Simulation summary

r2SCAN predicts that the bcc W(110) / about 10 Å of melt-quenched Ta2N / bcc W(110) junction (the lowest in energy of 3 small samples, listed from the bottom up, close-packed rows parallel) (remark: a learned potential made the glass; the film is partly ordered) has a net Bader charge per area of the lower W of 0.9 e/nm², a net Bader charge per area of the Ta2N of -0.9 e/nm² and a net Bader charge per area of the upper W of 0.1 e/nm².

r2SCAN gives the bcc W(110)/melt-quenched Ti$_{3}$SiN$_{4}$/bcc W(110) junction with a Ti$_{3}$SiN$_{4}$ thickness of about 10 Å (minimum-energy sample out of 3 small ones, bottom layer first, close-packed directions ∥) (remark: a learned potential made the glass) a net Bader charge per area of the lower W of 5.0 e/nm², a net Bader charge per area of the Ti3SiN4 of -8.1 e/nm² and a net Bader charge per area of the upper W of 3.1 e/nm².

r2SCAN+rVV10 predicts that the bcc W(110) / one sheet of h-BN / bcc W(110) junction (listed from the bottom up, matched at 7:9:7 surface cells, strained by up to 1.6%, each crystal's close-packed rows turned from the last one's by 6° then 6°, taking the sheet's zigzag rows) (remark: an idealized interface; a layer is distorted or partly rebuilt) has a net Bader charge per area of the lower W of 2.6 e/nm², a net Bader charge per area of the h-BN of -4.8 e/nm² and a net Bader charge per area of the upper W of 2.3 e/nm².

r2SCAN gives bcc-W(110)/rs-TaN(111)/bcc-W(110) with an Ta-terminated, 7-atomic-layer TaN film (written from the bottom layer up, lattice-matched with 6:5:6 surface cells, strains up to 1.3%, close-packed rows misoriented by 19° at the lower interface and 19° at the upper) (remark: an idealized interface) a net Bader charge per area of the lower W of -2.6 e/nm², a net Bader charge per area of the TaN of 5.2 e/nm² and a net Bader charge per area of the upper W of -2.6 e/nm².